Calculated properties

ωB97M-V//ωB97X-D3(BJ) predicts that the vapor-phase elimination of atomic H from RhHCl2 to give RhCl2 (remark: not checked against measurements; a ground state's spin is unsure) has a bond dissociation energy (BDE) at 0 K of 2.24 eV.

r2SCAN gives an O atom (bonded to 1 In, 2 Ga and 1 Zn at 1.91 to 2.33 Å) in a-InGaZnO (In:Ga:Zn = 1:3:2) (undefected host, quenched structure no. 1) (remark: such values missed their lab check; a learned potential made the glass; the sign means little, as η is near 1) a ¹⁷O quadrupolar coupling constant C_Q of 1.93 MHz and an asymmetry parameter η of the electric field gradient tensor of 0.94.

PBEsol gives wurtzite GaN with Y on 33.3% of the cation sites ((0001) film at -3% biaxial strain, one quasi-random Ga32Y16N48 cell) (remark: not checked against measurements) a kt² of 3.1 %.

HSE06-D3(BJ)//r2SCAN+rVV10 with a CCSD(T) cluster correction gives the etch step (*Si)2SiH2 + H(g) → (*Si)SiH3 + *Si• (H• breaking the Si-Si back bond; once the site has reacted with 1 H2) on (100)-oriented Si$_{0.5}$Ge$_{0.5}$ with a 2×1 surface whose dimer atoms each carry one H (at a site with one Si that starts bonded to H at 1.49, H at 1.49, Si at 2.35 and Si at 2.35 Å, whose 2.35 Å bond breaks, 1.22 nm² cell) (remark: not checked against measurements; one random arrangement of the alloy) an energy of reaction (infinitely separated reactants to product) of -1.05 eV.

r2SCAN ΔSCF on r2SCAN+rVV10 geometries gives a Mo atom (in C10H24MoN3; bonded to 3 N, and to 2 O of the surface) of the adsorbed product of the step O-H* + Mo(NtBu)2(NMe2)2 → O-Mo(NtBu)2(NMe2)* + HNMe2 on hydroxylated monoclinic HfO2(-111), with 2.3 terminal OH and 2.3 bridging OH per nm² (coverage 0.76 per nm²) (remark: its lab check passed, but had no case like this; its calibration, in a metal, may not carry over; the product may have lower forms; functionals disagree widely; less sure for a transition metal in a compound) a Mo 3d5/2 binding energy (referenced to the vacuum level of the adsorbate-free surface, calibrated to one measured line) of 235.84 eV.

PBE0-D3(BJ)//ωB97X-D3(BJ) predicts that gaseous Ni(NMe2)2 (name: bis(dimethylamido)nickel) (remark: not checked against measurements) has an anion vertical detachment energy of 1.25 eV.

r2SCAN with half a core hole predicts that an O atom (neighbours Zn at 2.00 Å (which has 4 O), In at 2.15 Å (6 O), In at 2.16 Å (6 O), In at 2.20 Å (6 O)) in amorphous InGaZnO4 (defect-free, quenched sample 2, 1 eV broadening, energy scale calibrated to ZnO's measured peak) (remark: such values missed their lab check; a learned potential made the glass) has an O K-edge absorption onset at a cross section of 0.25 Mb of 531.76 eV, an E$_{centroid}$ (O K-edge XAS, 528–548 eV) of 538.70 eV, a 1st peak energy in O K-XANES (of 4 peaks) of 533.8 eV, an O K-edge absorption peak energy (2nd of 4 peaks) of 535.4 eV, an energy of the 3rd of 4 peaks in the O K-edge XAS spectrum of 537.6 eV and a 4th peak energy in O K-XANES (of 4 peaks) of 540.1 eV.

r2SCAN+rVV10 predicts that one CH4 molecule in SiO$_2$ with an amorphous structure (TS geometry at one supercell's bottleneck, ringed by 7 Si and 7 O atoms and centred 2.02 Å from the nearest atom of the empty host, with a closest H–O contact of 1.96 Å) (remark: a learned potential made the glass) has a 7th highest harmonic eigenfrequency of the guest with the glass immobilised of 1360 cm-1, a 8th highest harmonic eigenfrequency of the guest with the glass immobilised of 1350 cm-1, a 9th highest harmonic eigenfrequency of the guest with the glass immobilised of 1300 cm-1, a 10th highest harmonic eigenfrequency of the guest with the glass immobilised of 440 cm-1, a 11th highest harmonic eigenfrequency of the guest with the glass immobilised of 350 cm-1 and a 12th highest harmonic eigenfrequency of the guest with the glass immobilised of 320 cm-1.

PBE0-D3(BJ)//ωB97X-D3(BJ) predicts that gaseous Mo(allyl)2 (name: bis(allyl)molybdenum) (remark: not checked against measurements; a ground state's spin is unsure) has an IP_vert of 6.73 eV, an adiabatic ionization energy of 6.23 eV, an EA_v of 0.24 eV, an adiabatic EA of 0.78 eV and an anion vertical detachment energy of 1.27 eV.

HSE06 on r2SCAN+rVV10 geometries gives La-doped wurtzite Al$_{0.75}$Sc$_{0.25}$N with La on 4.17% of cation sites (fully relaxed, one Al$_{34}$Sc$_{12}$La$_2$N$_{48}$ SQS, uniform switching through the layered hexagonal (P6_3/mmc) structure) (remark: not checked against measurements) a ΔE$_{sw}$ (switching barrier) of 170.6 meV per formula unit.

r2SCAN+rVV10 predicts that bis(ethylcyclopentadienyl)ruthenium adsorbed on a full inhibitor layer of butylphosphonic acid (bound by BuPO3H2 + H* → PC4H10O3* + H2; 5.1 per nm²), less one molecule per cell, on 2×1-reconstructed Si(100) with both atoms of each dimer terminated by one H apiece (A = 1.18 nm² per cell) (remark: not checked against measurements) has an E$_{ads}$ of the molecule (negative = bound) of -0.77 eV.

ωB97M-V/SMD//B3LYP-D4 predicts that the Ga-As bond-breaking step in wet etching of GaAs (modeled by the Ga(OH)$_2$(H$_2$O)-AsH$_2$ cluster) by liquid water (extra explicit H2O: 3, medium: pure water, reaction: hydrolysis) (remark: this method missed its lab check; includes the metal's uptake of water; the metal may hold too few waters) has a ΔE$_{el}$(separated reactants → reactant complex) of -61.9 kJ/mol, an electronic energy of the first transition state relative to the separated reactants (H transfer) of 28.2 kJ/mol, an electronic energy of the intermediate relative to the separated reactants (with the bond whole and no new group other than water on the metal) of -17.7 kJ/mol and an E$_{el}$(product complex) − E$_{el}$(separated reactants) of -38.9 kJ/mol.

r2SCAN-D4//ωB97X-D3(BJ) gives the gas-phase dissociative electron attachment e⁻ + S(OH)(OiPr) → S(OiPr)⁻ + OH (remark: not checked against measurements) a minimum energy thermochemically required for the reaction at 0 K of 1.45 eV.

r2SCAN+rVV10 gives the reaction [C5H7O2]* + MoO2Cl2 → Cl* + [C5H7O2]MoO2Cl at a full inhibitor layer of acetylacetone (enol) (bound by Hacac + NH2* → C5H7O2* + NH3; 3.4 per nm²) on amorphous Si$_3$N$_4$ with 4.3 NH$_2$ and 4.3 NH per 100 Å² of surface (A = 1.16 nm² per cell) (remark: one patch of a glass that a learned potential made; the slab has a lower form) a Bader charge of the reacting Si atom at the transition state of 3.06 e, a Bader charge of the reacting O atom at the transition state of -1.22 e, a Bader charge of the reacting Mo atom at the transition state of 2.43 e and a Bader charge of the reacting Cl atom at the transition state of -0.62 e.

HSE06 on r2SCAN geometries gives a Zn atom (bonded to 4 O at 1.91 to 2.07 Å) in amorphous In-Ga-Zn oxide (In:Ga:Zn = 5:1:3) (defect-free, quenched sample 4) (remark: such values missed their lab check; a learned potential made the glass) a C_Q(⁶⁷Zn) of 18.2 MHz.

scalar-relativistic r2SCAN predicts that a pair of neutral Xe and Ir atoms in vacuum (lowest-energy spin-unrestricted solution found) has a ⟨S^2⟩ at 1.5 Å separation of 0.76, a ⟨S^2⟩ at 1.6 Å separation of 0.76, a ⟨S^2⟩ at 1.8 Å separation of 0.77, a ⟨S^2⟩ at 2 Å separation of 0.75, a ⟨S^2⟩ at 2.2 Å separation of 0.76 and a ⟨S^2⟩ at 2.4 Å separation of 0.79.

PBEsol gives (N, F) co-doped BaTiO$_3$ perovskite (1 N and 1 F on O sites per 8 f.u.) (most favorable arrangement found, cell and ions relaxed, space group Cm (No. 8), referred to pseudo-cubic axes a ≤ b ≤ c) (remark: not checked against measurements; includes local shifts around the defects) a mean polar displacement Δ_Ti along a of 0.053 Å, a polar displacement parallel to b averaged over titanium sites of 0.053 Å and a site-averaged Ti polar displacement δ$_c$ of 0.125 Å.

a collision-limit estimate on CCSD(T)//PBE0-D3(BJ) predicts that the gas-phase reaction WH5 → WH4 + H (remark: not checked against measurements) has a log10 of an upper bound on the high-pressure rate constant in s⁻¹ at 200 °C of -10.2, a log10 of an upper bound on the high-pressure rate constant in s⁻¹ at 300 °C of -5.7 and a log10 of an upper bound on the high-pressure rate constant in s⁻¹ at 400 °C of -2.5.

PBEsol predicts that Pca2₁ Hf$_{0.5}$Zr$_{0.5}$O$_2$ with 3.12% Mg on cation sites, compensated by vacancies on 1.56% of O sites (ε = -2% (biaxial), (001) film, Zr$_{16}$Hf$_{15}$MgO$_{63}$ SQS supercell, uniform P reversal, spacer and polar layers trading places) (remark: the same calculation in r2SCAN+rVV10 missed its lab check; real films switch at far lower fields) has an E$_c$ (intrinsic, max. path slope, forward) of 11.1 MV/cm and a backward intrinsic coercive field (maximum-slope estimate from the switching path) of 9.6 MV/cm.

r2SCAN gives F_O in amorphous In-Ga-Zn-O (In:Ga:Zn = 1:3:6) (E$_F$ at the CBM, chemical potentials referenced to ½F$_2$ and ½O$_2$) (remark: a learned potential made the glass; not checked against measurements; some of its traps are shallow in r2SCAN, and may ionise in a larger cell) a site-to-site variation (standard deviation) of ΔH$_f$ for the defect with charge -1 of 0.35 eV.

r2SCAN+rVV10//rev-vdW-DF2 gives HI_ads → H_ads + I_ads on Al$_3$Ti(110), Al-terminated (remark: not checked against measurements) an energy change of the surface reaction, each species adsorbed on its own of -1.56 eV.

r2SCAN with a full core hole gives the mean spectrum of 8 random O atoms in a-InGaZnO (In:Ga:Zn = 10:1:1) (quenched structure 1, no defects, broadening of 1 eV, energy axis shifted so the ZnO peak matches experiment) (remark: not checked against measurements; a learned potential made the glass) a maximum cross-section σ$_{max}$ of the 1st of 2 O K-edge absorption peaks of 0.98 Mb and an oxygen K-edge photoabsorption cross section at peak 2 of 2 of 0.75 Mb.

r2SCAN molecular dynamics predicts that one impact of a neutral 25 eV F atom on uncovered Mo(110) substrate (target at 0 K, bombarded at normal incidence, line of incidence 0.87 Å from Mo in the surface plane and 0.84 Å from Mo 2.1 Å beneath it, depth zero at the highest host atom, negative on the vacuum side) (remark: one trajectory, not a mean) has a total kinetic energy of the slab atoms after 98.2 fs of 4.53 eV and a total kinetic energy of the slab atoms after 308 fs of 4.88 eV.

r2SCAN-D4//ωB97X-D3(BJ) predicts that the homogeneous gas reaction TiI4 + SiCl2 → Ti(SiCl2I)I3 (bond insertion) (remark: the same calculation in ωB97M-V missed its lab check on transition metals' reaction enthalpies; a species has a lower, rearranged form) has a ΔH$_r$(T = 298 K) of -72.6 kJ/mol.